Crystal; Space group; Case; Theory; Calculated band gap [eV]; experimental value
Al₆PdCuSr₂; Amm2; -; HSE03; 0.00; -
C54 TiGe₂; -; -1% (100) biaxial strain; LDA; 0.00; unstrained TiGe2 (Fddd): band gap = 0 eV (metallic, no gap)
Ag₂NaCl₃; Immm; -; GAM; 1.90; -
rhombohedral FeLaO₃; -; pressurized to 2.5 GPa; mBEEF; 0.00; -
Ru₂VZr; P4/mmm; -; PBEsol+SOC; 0.00; -
HgCdMgTe₃; Cm; -; HSEsol; 1.38; -
K₄HClBr₂; P2/m; +2.25% (001) biaxial strain; PBEsol; 3.67; -
Ge2S3Se; Pm; -1% biaxial strain in the (100) plane; B1WC; 0.92; -